Computed values

the aqueous cleavage of the Si-N bond of SiF3-NHSiH3 (a cluster model of silicon nitride) by HF with H3O⁺, 3 further explicit waters, etchant at 1 mol/L, its parts already together, associative path by DLPNO-CCSD(T)/CBS//B3LYP-D4 plus ωB97M-V/SMD solvation (remark: this method missed its lab check; the change with temperature is unreliable; rough, as its top isn't a saddle; ωB97M-V's Si-N barriers are far below those from measured etch rates) => common logarithm of the transition-state theory (TST) rate per bond per second with 1 molar pre-associated etchant at 80 °C 5.6
aqueous cleavage of the Si-Si bond of Si(OH)3-SiH2BH3⁻ (a cluster model of boron-doped silicon) by F⁻, plus 3 explicit H2O, etchant conc. 1 M, proceeding associatively by LC-ωPBE-D3(BJ)/SMD//B3LYP-D4 (remark: this method missed its lab check; the change with temperature is unreliable; continuum solvation is poor at so high a charge) => common logarithm of the transition-state theory (TST) rate per bond per second in 1 molar etchant at 80 °C -9.0